First-principles data

## Al23.2Zn14.7Si4.2O57.9 glass
r²SCAN+rVV10 results
remark: a learned potential made the glass
material density: 3.771 g cm⁻³
elastic modulus: 115.093 GPa
average cation coordination: 4.357
average bond distance: 1.849 Å
ΔEf: -2.699 eV atom⁻¹

## Ti18.6Si9.4Ta4.6O67.4 glass
r²SCAN+rVV10 results
remark: a learned potential made the glass
material density: 3.944 g cm⁻³
elastic modulus: 83.948 GPa
average cation coordination: 4.893
average bond distance: 1.840 Å
ΔEf: -3.130 eV atom⁻¹

## CoNbBP glass (atomic ratio Co:Nb:B:P = 57:15:12:16)
r2SCAN meta-GGA results
remark: a learned potential made the glass
material density: 7.94 g cm⁻³

## Zr18.9Bi11.3Pb7.5O62.3 glass
r²SCAN+rVV10 results
remark: a learned potential made the glass
material density: 6.71 g cm⁻³

## amorphous Sb33Ge27Te40
r²SCAN+rVV10 results
remark: a learned potential made the glass
material density: 5.740 g cm⁻³
elastic modulus: 28.505 GPa
average number of nearest neighbors per atom: 2.973
average bond distance: 2.765 Å
ΔEf: 0.070 eV atom⁻¹

## Mn3B glass
r2SCAN meta-GGA results
remark: a learned potential made the glass
material density: 6.172 g cm⁻³
average number of nearest neighbors per atom: 11.95
average bond distance: 2.542 Å
ΔEf: 0.038 eV atom⁻¹

## FeNbB glass (atomic ratio Fe:Nb:B = 78:10:12)
r2SCAN meta-GGA results
remark: a learned potential made the glass
material density: 7.65 g cm⁻³

## Hf19.2Al17O63.8 glass
r²SCAN+rVV10 results
remark: a learned potential made the glass
material density: 7.03 g cm⁻³

## amorphous Si95P5 oxide
r²SCAN+rVV10 results
remark: a learned potential made the glass
material density: 2.24 g cm⁻³

## Si17.1Ca15.5Al7.1O60.3 glass
r²SCAN+rVV10 results
remark: a learned potential made the glass
material density: 2.751 g cm⁻³
elastic modulus: 75.674 GPa
average cation coordination: 4.843
average bond distance: 2.024 Å
ΔEf: -3.216 eV atom⁻¹

## Si17.5Al11.9B7.8O59.7N3.1 glass
r²SCAN+rVV10 results
remark: a learned potential made the glass
material density: 2.408 g cm⁻³
elastic modulus: 76.841 GPa
average cation coordination: 3.870
average bond distance: 1.643 Å
ΔEf: -2.809 eV atom⁻¹

## Si18.9Al16.6Ta3.1O42.9N18.4 glass
a learned potential results
mass density ρm: 3.288 g cm⁻³
atomic number density: 79.692 atoms/nm³
mean coordination of the cations: 4.204

## Si17.6Al11.9Mg8.8O61.8 glass
r²SCAN+rVV10 results
remark: a learned potential made the glass
material density: 2.68 g cm⁻³

## Al26.7Ge6Ca5.2B2O60.2 glass
r²SCAN+rVV10 results
remark: a learned potential made the glass
material density: 3.294 g cm⁻³
elastic modulus: 115.841 GPa
average cation coordination: 4.610
average bond distance: 1.882 Å
ΔEf: -2.954 eV atom⁻¹

## Si27.8Sr12.5O43N16.7 glass
a learned potential results
mass density ρm: 3.258 g cm⁻³
atomic number density: 70.150 atoms/nm³
mean coordination of the cations: 4.898

## GeSbTe glass (atomic ratio Ge:Sb:Te = 39:22:39)
r²SCAN+rVV10 results
remark: a learned potential made the glass
material density: 5.652 g cm⁻³
elastic modulus: 30.398 GPa
average number of nearest neighbors per atom: 3.083
average bond distance: 2.715 Å
ΔEf: 0.085 eV atom⁻¹